Computed values

An interstitial Cd atom (Cd_i) in Ca4Pd3Cu in Pmm2, #25 was studied in r2SCAN (remark: with one Pd atom pushed out of its site), where its V(host + one Cd atom) − V(host) equals 25.8 Å^3.
Within G0W0@r2SCAN, InSiTe3 in P-31m (start: r²SCAN) is found to have a G0W0-corrected r2SCAN minimum direct band gap of 1.34 eV and an Eg,dir − Eg (G0W0 on r2SCAN) of 0.27 eV.